Simulation summary

When interstitial Mg in Al8SbAs7 (space group F-43m) (an ordered alloy) is calculated with r2SCAN meta-GGA, the distance from the Mg atom to its nearest neighbour, As (charge +2) is 2.52 Å.